Task: estimate the DFT-PBEsol result for ordered Sc<sub>0.25</sub>In<sub>0.5</sub>Al<sub>0.25</sub>N in P2/m, No. 10.
Answer: S-wave velocity of the polycrystalline material 4.204 km s⁻¹ and Debye temperature from elastic constants 622.3 K

Q: What does DFT-PBEsol give for MgZn3Hg2O6 in Pm?
A: The S-wave velocity of the polycrystalline material is 1.708 km s⁻¹ and the Debye temperature from elastic constants is 252.7 K.